| formula | symmetry | functional | result |
|---|---|---|---|
| monoclinic ordered ZnIn₀.₅Ga₁.₅ | C2/m, monoclinic | r²SCAN | 3d orbital population per Zn atom (occupied states) 9.9; EF-referenced center of mass of the occupied Zn 3d partial DOS -7.93 eV; 5s orbital population per In atom (occupied states) 1.4; EF-referenced center of mass of the occupied In 5s partial DOS -4.93 eV; 5p orbital population per In atom (occupied states) 1.9; EF-referenced center of mass of the occupied In 5p partial DOS -3.53 eV |
| cubic La₁₂Fe₆In | Im-3, cubic | r²SCAN | 5s orbital population per In atom (occupied states) 1.2; EF-referenced center of mass of the occupied In 5s partial DOS -5.30 eV; 5p orbital population per In atom (occupied states) 2.3; EF-referenced center of mass of the occupied In 5p partial DOS -1.18 eV |
| triclinic NaLaRu₂O₈ | P1, triclinic | r²SCAN | 5d orbital population per La atom (occupied states) 1.1; DOS-weighted average of E − E_VBM over occupied La 5d states -4.15 eV; 4f orbital population per La atom (occupied states) 0.2; DOS-weighted average of E − E_VBM over occupied La 4f states -2.94 eV; 4d orbital population per Ru atom (occupied states) 5.4; DOS-weighted average of E − E_VBM over occupied Ru 4d states -5.38 eV |
| orthorhombic Ni₃Al₂Si | Cmmm, orthorhombic | r²SCAN | 3d orbital population per Ni atom (occupied states) 8.9; EF-referenced center of mass of the occupied Ni 3d partial DOS -2.56 eV; 3p orbital population per Al atom (occupied states) 2.4; EF-referenced center of mass of the occupied Al 3p partial DOS -4.94 eV; 3p orbital population per Si atom (occupied states) 3.0; EF-referenced center of mass of the occupied Si 3p partial DOS -5.27 eV |